We ran DFT (PBEsol) on ordered YTiGe0.5Si0.5 (P4mm) and found that its intrinsic resistivity at 300 K is 66.5 uOhm cm.